Simulation summary

TlAcS2 (thallium actinium sulfide) (P4/mmm) by HSE06 with spin-orbit coupling -> offset of the lowest direct bandgap above the fundamental bandgap (HSE06 hybrid functional with spin–orbit interaction) 0.00 eV, decrease in the HSE06 bandgap on including SOC 0.01 eV
PdSiS3 (Pbam) by HSE06 with spin-orbit coupling -> offset of the lowest direct bandgap above the fundamental bandgap (HSE06 hybrid functional with spin–orbit interaction) 0.22 eV, decrease in the HSE06 bandgap on including SOC 0.00 eV